{"formula": "the gas-phase ion-pair formation e⁻ + SO(OH) → S(OH)⁺ + O⁻ + e⁻", "xc": "r2SCAN-D4//ωB97X-D3(BJ)", "remark": "not checked against measurements", "thermochemical threshold energy at 0 K [eV]": 12.97}